Simulation summary

MoP in P$\bar{6}$m2, hexagonal, interstitial hydrogen diffusion / RPBE on rescaled r2SCAN geometries (remark: not checked against measurements) / [001] migration barrier ΔE$_{mig}$ without zero-point vibrational energy (ZPVE) 1.29 eV / ZPE-corrected migration barrier in the [001] direction (ZPE from r2SCAN) 1.21 eV
Os in P6$_3$/mmc, hexagonal, interstitial hydrogen diffusion / PBEsol on rescaled r2SCAN geometries (remark: the same calculation in r2SCAN missed its lab check on activation energies) / [001] migration barrier ΔE$_{mig}$ without zero-point vibrational energy (ZPVE) 0.50 eV / ZPE-corrected migration barrier in the [001] direction (ZPE from r2SCAN) 0.58 eV